Computed values

AlGa₅N₅As (P3), neutral point defect V_{Ga} (site 3 of 3), calculated in a cell of 36 atoms by LDA (remark: doubtful: the moment doesn't fit the electron count, so bands are partly filled on this k-mesh) -> net spin magnetic moment per cell 2.779 Bohr magnetons, maximum local spin moment 0.329 Bohr magnetons
Cu2MnSiSe4 (Pmn21), Co substituting for Cu, 1 in 8 by rVV10+U -> net spin magnetic moment per cell 22 Bohr magnetons, maximum local spin moment 4.525 Bohr magnetons
Tl₂LaP₂S₇ (C2/m), neutral point defect V_{P} (next to 4 S), calculated in a cell of 24 atoms by PBEsol (remark: doubtful) -> net spin magnetic moment per cell 0.333 Bohr magnetons, maximum local spin moment 0.069 Bohr magnetons
LiBaBO3 (P2_1/c, No. 14), Zn-on-B substitution, 1/8 substitution by PBEsol+SOC -> net spin magnetic moment per cell 0.998 Bohr magnetons, maximum local spin moment 0.270 Bohr magnetons, magnitude of the largest atomic orbital magnetic moment 0.008 Bohr magnetons
zinc-blende MgSe (F-43m), Cr substituting for Mg, 12.5% Cr by PBEsol -> net spin magnetic moment per cell 4 Bohr magnetons, maximum local spin moment 3.528 Bohr magnetons
Hg₂K₂SO₃Cl₄ (P2₁/m), neutral point defect S_{Hg} (next to 2 Cl), calculated in a cell of 24 atoms by rev-vdW-DF2 (remark: doubtful: the moment doesn't fit the electron count, so bands are partly filled on this k-mesh) -> net spin magnetic moment per cell 1.5 Bohr magnetons, maximum local spin moment 0.612 Bohr magnetons
La2GeI2 (R-3m), P substituting for Ge, 1 in 7 by DD-RSH-CAM (remark: doubtful) -> net spin magnetic moment per cell 1 Bohr magnetons
Ba4Ru3O10 (Cmce), Bi substituting for Ru (site 1 of 2), 1 in 6 by HSEsol -> net spin magnetic moment per cell 9 Bohr magnetons, maximum local spin moment 1.558 Bohr magnetons